DFT results

crystal  symmetry  method  net magnetization [μ_B/atom]
Mn6AlGe  Cmmm  r²SCAN  0.39
orthorhombic ScSbSe3  Pnma  r²SCAN+rVV10  0.00